Computed values

crystal & case & functional & remark & result \\
\hline
amorphous SiO2 with 4.1 OH per nm² & reaction C4H10O3P* + H2O → BuPO3H2 + OH* at a full inhibitor layer of butylphosphonic acid (bound by BuPO3H2 + OH* → PC4H10O3* + H2O; 3.4 per nm²), 1.45 nm² cell & rev-vdW-DF2//r2SCAN+rVV10 & r2SCAN+rVV10 missed its lab check on layers' densities and losses; one patch of a glass that a learned potential made; the slab has a lower form & reaction energy with the products still adsorbed, referenced to the separated reactants -0.46 eV; E(separated products) − E(separated reactants) 0.52 eV; energy cost of desorbing the volatile by-product 0.98 eV \\
non-crystalline TiO$_{2}$ & reaction Ti-O + NH3 → Ti-NH2 + H-O of one molecule with one Ti-O bond, one representative site, d(Ti–O) = 1.82 Å, ∠Ti–O–Ti = 146°, attacked Ti bound to 5 O, leaving O to 2 Ti & r2SCAN+rVV10 & this method missed its lab check on reaction energies; a learned potential made the glass; other bonds change too; the search is unsure in glasses with a metal; the attacked bond doesn't fully break & overall reaction energy from the free gas molecule and guest-free glass to the product (negative if downhill) 1.38 eV \\
Mo(110) + 0.9 F nm⁻² (terrace) & etch step *MoOF2 + *F → MoOF3(g) (the Mo is an adatom, and takes F from the terrace), 1.12 nm² surface cell & rev-vdW-DF2//r2SCAN+rVV10 & not checked against measurements; a structure isn't fully relaxed & ΔE$_{rxn}$ (to adsorbed products) 0.33 eV; energy change to the adsorbed product in its lowest-energy binding mode found 0.12 eV \\
elementary step CH$_{2}$C(CH)CH$_{2}$* + O* → CH$_{2}$C(C)CH$_{2}$* + OH* on Ru(10$\bar{1}$1) & - & RPBE//rev-vdW-DF2 & not checked against measurements & ΔE of reaction with adsorbates at infinite separation 0.01 eV \\
non-crystalline HfO$_{2}$ & reaction Hf-O + H2O → Hf-OH + H-O of one molecule with one Hf-O bond, averaged over 3 representative bonds & PBE0-D3(BJ) on r2SCAN+rVV10 geometries & the same calculation in r2SCAN+rVV10 missed its lab check on reaction energies; a learned potential made the glass; the search is unsure in glasses with a metal; many such bonds gave no path; at some sites the attacked bond doesn't fully break; the search may have missed a lower form; at some sites it includes a lasting rearrangement of the glass & overall reaction energy from the free gas molecule and guest-free glass to the product (negative if downhill) 0.64 eV \\
surface reaction RhCl$_{2}$* → RhCl* + Cl* on the Si-terminated MnP-type RhSi(011) surface (axes b < a < c) & - & r2SCAN+rVV10//rev-vdW-DF2 & this method puts whole depositions too far uphill & ΔE of reaction with adsorbates at infinite separation -0.45 eV \\
otherwise H-covered Si(001)-2×1 & reaction SiH2CH3* + H* → SiH2* + CH4(g) (elimination from an adsorbed fragment; the group's CH3 leaves with the other site's H) at neighbouring atoms of two dimers in one row (Ge-SiH2CH3 and Ge-H), 2.36 nm² cell & RPBE//r2SCAN+rVV10 & not checked against measurements; the path's product lies well above the lowest & reaction energy ΔE$_{r}$ to the isolated products 1.66 eV; reaction energy with products still adsorbed 1.79 eV; energy needed to release the adsorbed product into the gas phase -0.12 eV \\
CH$_{2}$C(O)CHNCH$_{2}$O(ads) → CH$_{2}$C(O)CHNCHO(ads) + H(ads) on the Cu(111) surface & - & r2SCAN+rVV10//rev-vdW-DF2 & not checked against measurements & ΔE of reaction with adsorbates at infinite separation -0.18 eV \\
the reaction SiF* → F* + Si* on Si-terminated tetragonal WSi2(112) & - & rev-vdW-DF2 & not checked against measurements; the surface itself rearranges & ΔE of reaction with adsorbates at infinite separation -0.64 eV \\
clean TiN(100) surface & reaction Hf(NEtMe)4 → Hf(NEtMe)3* + NEtMe* (Hf(NEtMe)4 = tetrakis(ethylmethylamido)hafnium), 1.16 nm² supercell & rev-vdW-DF2//r2SCAN+rVV10 & not checked against measurements & reaction energy with the products still adsorbed, referenced to the separated reactants -1.92 eV \\
amorphous Si$_{3}$N$_{4}$ surface with 4.3 NH$_{2}$ nm⁻² and 4.3 NH nm⁻² & reaction [C2H3O2]* + Hf(NO3)4 → NO3* + [C2H3O2]Hf(NO3)3 at a full inhibitor layer of acetic acid (bound by AcOH + NH2* → C2H3O2* + NH3; 4.3 per nm²), less one molecule per cell,, 1.16 nm² supercell & r2SCAN+rVV10 & not checked against measurements; its edge-sharing tetrahedra may be unusually reactive; one patch of a glass that a learned potential made; the slab has a lower form & reaction energy with the products still adsorbed, referenced to the separated reactants -0.80 eV; E(separated products) − E(separated reactants) -0.03 eV \\
surface reaction SiClI$_{2}$* → SiI$_{2}$* + Cl* on the Si-terminated IrSi(011) surface (axes b < a < c) & - & rev-vdW-DF2 & not checked against measurements & ΔE of reaction with adsorbates at infinite separation -0.69 eV \\
CH$_{3}$NC(CH$_{3}$)NCH$_{2}$* → CH$_{3}$NC(CH$_{3}$)NCH* + H* step on ruthenium/silicon-terminated CsCl-type RuSi(110) & - & r2SCAN+rVV10//rev-vdW-DF2 & not checked against measurements & ΔE of reaction with adsorbates at infinite separation 0.39 eV \\
splitting of CH$_{2}$C(C)CH* into CH$_{2}$CC* and CH* on the tetragonal MoSi$_{2}$(112) surface with silicon as the outermost layer & - & optB88-vdW//rev-vdW-DF2 & not checked against measurements; the surface itself rearranges & ΔE of reaction with adsorbates at infinite separation 0.54 eV \\
amorphous Ta$_{2}$O$_{5}$ surface with 4.7 OH groups per nm² after bis(ethylcyclopentadienyl)ruthenium reacts with O-H* to form O-Ru(EtCp)* and release ethylcyclopentadiene & reaction Ru(EtCp)* + H2 → RuH* + EtCpH, 1.27 nm² supercell & rev-vdW-DF2//r2SCAN+rVV10 & not checked against measurements; a structure isn't fully relaxed; one patch of a glass that a learned potential made; other bonds change too; the slab has a lower form & E(separated products) − E(separated reactants) 4.12 eV; energy cost of desorbing the volatile by-product 3.86 eV \\
BH$_{2}$F(ads) → BH$_{2}$(ads) + F(ads) on the Rh(211) surface & - & rev-vdW-DF2 & not checked against measurements & ΔE of reaction with adsorbates at infinite separation 0.49 eV \\
reaction Ir(EtCp)(cod)* + H* → Ir(cod)* + EtCpH* on Al/Ir-terminated IrAl(110) & EtCpH: 1-ethylcyclopentadiene, cod: 1,5-cyclooctadiene & RPBE//rev-vdW-DF2 & this method puts whole depositions too far uphill & ΔE of reaction with adsorbates at infinite separation -1.37 eV \\
the reaction CH3NCHCH* → CH3NCHC* + H* on Co/Si-terminated CoSi(100) & - & r2SCAN+rVV10//rev-vdW-DF2 & not checked against measurements; the slab's lower magnetic state isn't used & ΔE of reaction with adsorbates at infinite separation -0.17 eV \\
OH-terminated hexagonal La$_{2}$O$_{3}$(0001) at a coverage of 10.0 OH nm⁻² & reaction O-H* + SiMe3(NMe2) → O-SiMe3* + HNMe2 (SiMe3(NMe2) = (dimethylamino)trimethylsilane), 1.20 nm² supercell & rev-vdW-DF2//r2SCAN+rVV10 & not checked against measurements; the slab has a lower form; the surface has many forms, and lower ones may exist & reaction energy with the products still adsorbed, referenced to the separated reactants -1.61 eV; E(separated products) − E(separated reactants) -0.99 eV; energy cost of desorbing the volatile by-product 0.62 eV \\
dissociation of adsorbed SiClN(CH$_{3}$)$_{2}$ into adsorbed N(CH$_{3}$)$_{2}$ and SiCl on the Si-terminated Mo$_{3}$Si(110) surface & - & RPBE//rev-vdW-DF2 & not checked against measurements & ΔE of reaction with adsorbates at infinite separation 0.25 eV \\
hydroxylated α-Al2O3(0001), with 15.3 bridging OH per nm² & reaction O-AlMe(OiPr)* → O-AlMe(OH)* + MeCH=CH2 (alkene elimination; following O-H* + AlMe2(OiPr) → O-AlMe(OiPr)* + CH4; the grafted Al is bonded to one O and one OH of the surface), 1.37 nm² cell & r2SCAN+rVV10 & not checked against measurements & reaction energy ΔE$_{r}$ to the isolated products 0.89 eV; reaction energy with products still adsorbed 0.46 eV; energy needed to release the adsorbed product into the gas phase 0.44 eV \\
the reaction CHC* → CH* + C* on Al/Sc-terminated Al3Sc(111) precovered with 13.8 Al per nm² & 1.16 nm² cell & rev-vdW-DF2 & not checked against measurements & ΔE of reaction with adsorbates at infinite separation -0.91 eV \\
cyclo[C(CH$_{3}$)(SiI)CHCHCHCH]* → MeCp* + SiI* on Si-terminated PtSi(011) (b < a < c) & - & optB88-vdW//rev-vdW-DF2 & not checked against measurements & ΔE of reaction with adsorbates at infinite separation -0.03 eV \\
*RuH$_{2}$(PF$_{3}$)$_{3}$ → *RuH(PF$_{3}$)$_{3}$ + *H on RuAl(100) (Al-terminated) & - & r2SCAN+rVV10//rev-vdW-DF2 & this method puts whole depositions too far uphill & ΔE of reaction with adsorbates at infinite separation -0.97 eV \\